DFT results

Mg3CoO4 (space group Pm-3m), start: r²SCAN by DFT (r2SCAN) -> E_g (r2SCAN starting point of G0W0) 1.51 eV
spinel Ni2GeO4, start: r²SCAN by DFT (r2SCAN) -> E_g (r2SCAN starting point of G0W0) 2.39 eV
Ni7MnO8 (space group Fm-3m), start: r²SCAN by DFT (r2SCAN) -> E_g (r2SCAN starting point of G0W0) 1.04 eV
NiHfF7 (space group P21), start: r²SCAN by DFT (r2SCAN) -> E_g (r2SCAN starting point of G0W0) 0.75 eV
YVO3 (space group Pnma), start: r²SCAN by DFT (r2SCAN) -> E_g (r2SCAN starting point of G0W0) 0.30 eV
MnGeO4 (space group I41md), start: r²SCAN by DFT (r2SCAN) -> E_g (r2SCAN starting point of G0W0) 1.39 eV